{"formula": "NbV5Sn2", "sg": "P-4m2", "xc": "DFT-r2SCAN", "states at Fermi level with spin-orbit coupling [per eV per atom]": 0.80}
{"formula": "La3Ir2Ge4", "sg": "C2/m", "case": "193Ir Mössbauer spectrum", "xc": "DFT-r2SCAN", "isomer shift against Ir metal (Ir) [mm/s]": -0.19}